Calculated properties

| Compound | Symmetry | Theory | Density of electronic states g(E) within roughly 0.4 eV on either side of the Fermi level [states/eV per atom] |
|---|---|---|---|
| ScB$_2$N$_3$ | #194 | rev-vdW-DF2 | 0.389 |